Calculations on K<sub>4</sub>Mo<sub>2</sub>O<sub>7</sub>(O<sub>2</sub>) (space group Cm) with HSE06 hybrid DFT yield a theoretical band gap of 4.83 eV.
Calculations on Sr<sub>5</sub>Ca<sub>2</sub>Hf<sub>7</sub>(BO<sub>3</sub>)<sub>14</sub> (space group R3) with PBE0 yield a theoretical band gap of 7.82 eV.